r²SCAN run on MnPtCu2 (P4/mmm), Co substituting for Pt, 1 in 8 finished: density of states within about 0.4 eV of the Fermi level = 0.279 states/eV per atom, spin polarisation near the Fermi level = -14.42 %, net spin moment of the cell = 37.81 μB, largest spin moment on one atom = 4.139 μB
r²SCAN run on Ga3Al2N2P3 (Cm) finished: volume = 16.0 Å³/atom